Simulation summary

With r2SCAN meta-GGA, we obtain for FeCo2Si6 in P-3m1 a resistivity times mean free path of 11.8 10⁻¹⁶ Ω m², a resistivity times mean free path, along the best axis of 10.8 10⁻¹⁶ Ω m², a resistivity times mean free path, along the worst axis of 14.6 10⁻¹⁶ Ω m² and a spin polarisation of the current, negative for the minority spin of 0.00 %.